Crystal & Space group & Functional & Maximum magnitude of the atomic-sphere moment μ(Fe) [μ_B] & Maximum magnitude of the atomic-sphere moment μ(O) [μ_B] & experiment \\
\hline
FeOF & P42/m, No. 84 & HSE06 & 3.92 & 0.12 & FeOF (tetragonal, P42/mnm): ordered moment 4.8 μB (for Fe, neutron diffraction) \\